Calculated properties

[r2SCAN-L] ClSV (#12), -0.8% [010] uniaxial strain (remark: doubtful: the average over energy may be far from the value at the Fermi level itself, and can even change the other way): density of states within about 0.2 eV of the Fermi level = 0.650 states/eV per atom
[r²SCAN] TaWIr3Co3 (Amm2), at 20 GPa: density of states within about 0.2 eV of the Fermi level = 0.374 states/eV per atom, spin polarisation near the Fermi level = -7.97 %, largest spin moment on one atom = 1.144 μB
[vdW-DF-cx] CoPtCu5 (Cm), +2% biaxial strain in the (001) plane, other dimensions held: density of states within about 0.2 eV of the Fermi level = 0.738 states/eV per atom, spin polarisation near the Fermi level = -55.59 %, largest spin moment on one atom = 1.591 μB
[vdW-DF2] YCu2GeP (I4mm): density of states within about 0.2 eV of the Fermi level = 0.468 states/eV per atom
[MVS] Ni2AuZn (P4/mmm): density of states within about 0.2 eV of the Fermi level = 0.835 states/eV per atom, mean Fermi velocity = 2.923 10⁵ m/s, spin polarisation near the Fermi level = -73.82 %, largest spin moment on one atom = 0.356 μB
[LDA (VWN)] CdLaPb (#186): density of states within about 0.2 eV of the Fermi level = 0.718 states/eV per atom
[r²SCAN] Fe4MnNi3 (#25): density of states within about 0.2 eV of the Fermi level = 0.816 states/eV per atom, spin polarisation near the Fermi level = -60.74 %, largest spin moment on one atom = 3.173 μB
[v2-sregTM] YCu3B2 (P6/mmm): density of states within about 0.2 eV of the Fermi level = 0.526 states/eV per atom
[GGA-PBEsol] Nb3Ni4 (#139), +0.75% equibiaxial strain in (110): density of states within about 0.2 eV of the Fermi level = 0.706 states/eV per atom, energy relative to the unstrained cell = 1.557 meV/atom, mean in-plane stress, positive in tension = 2.781 GPa
[GGA-PBEsol] Au2LaPt (#15), +2.4% axial strain along [100] at fixed cross-section: density of states within about 0.2 eV of the Fermi level = 0.441 states/eV per atom, energy relative to the unstrained cell = 5.348 meV/atom, uniaxial stress, positive in tension = 3.344 GPa
[HSE12] Ta3Ti2W3 (#71), P = 16 GPa: density of states within about 0.2 eV of the Fermi level = 0.570 states/eV per atom
[optB88-vdW] FeMnNi4Pd2 (#123), +1% equibiaxial strain in (001): density of states within about 0.2 eV of the Fermi level = 0.737 states/eV per atom, spin polarisation near the Fermi level = -40.09 %, largest spin moment on one atom = 3.470 μB
[mBEEF] hcp Nb (#194): density of states within about 0.2 eV of the Fermi level = 1.326 states/eV per atom, mean Fermi velocity = 5.146 10⁵ m/s
[HSE06] Ga3Nb4 (#191): density of states within about 0.2 eV of the Fermi level = 0.482 states/eV per atom
[LDA] Ba2N (#166): density of states within about 0.2 eV of the Fermi level = 0.668 states/eV per atom, mean Fermi velocity = 2.739 10⁵ m/s
[r²SCAN] Se4V5 (#87), P = 12 GPa: density of states within about 0.2 eV of the Fermi level = 0.603 states/eV per atom